Calculated properties

[HSE06] zinc-blende gallium(III) arsenide (space group F-43m), Li interstitial neighboring substitutional N on the As site (remark: the host may rearrange around N_As–Li_i(-1)): binding energy (N(As) (q = 0) + Li(i) (q = +1) + 2 e⁻ ⇌ (N(As)-Li(i)) (q = -1), energy cost of separating the pair) = 0.10 eV
[PBE0] monoclinic zirconium oxide, native O interstitial neighboring substitutional Si on the Zr site (remark: the host may rearrange around Si_Zr–O_i(+2)): binding energy (Si(Zr) (q = 0) + O(i) (q = +2) ⇌ (Si(Zr)-O(i)) (q = +2), energy cost of separating the pair) = 1.01 eV